Simulation summary

Ba1 La2 Mg3 (space group P4/mmm, no. 123), -1.5% uniaxial strain along [110] | PET-OMAD-S (machine-learned potential) | volume 32.7 Å³ per atom